When tetragonal Mn<sub>2</sub>SiTe<sub>4</sub> in P-4m2 is calculated with HSE06 hybrid DFT, the computed energy gap is 0.97 eV.
We ran HSE06 hybrid DFT on monoclinic B<sub>2</sub>O<sub>9</sub>S<sub>2</sub> in C2 and found that its computed energy gap is 9.10 eV.
When orthorhombic InMg<sub>3</sub>Sr in Immm (spin-restricted) is calculated with r2SCAN meta-GGA, the computed energy gap is 0.00 eV.
We ran r2SCAN meta-GGA on orthorhombic AlN<sub>4</sub>Sc<sub>3</sub> in Pmn2<sub>1</sub> and found that its computed energy gap is 1.28 eV.
When trigonal C<sub>10</sub>Cr<sub>3</sub>Li<sub>4</sub>NaO<sub>36</sub>Sc<sub>6</sub> in P-3 is calculated with HSE06 hybrid DFT, the computed energy gap is 4.44 eV.
When tetragonal Mn<sub>2</sub>S<sub>4</sub>V in P4<sub>1</sub>22 is calculated with r2SCAN+rVV10, the computed energy gap is 0.00 eV.
We ran r2SCAN meta-GGA on rhombohedral BeMoN<sub>4</sub>WZn in R3m and found that its computed energy gap is 0.49 eV.
We ran HSE06 hybrid DFT on tetragonal Cl<sub>6</sub>Cs<sub>2</sub>MnTl in P4/mmm and found that its computed energy gap is 0.00 eV.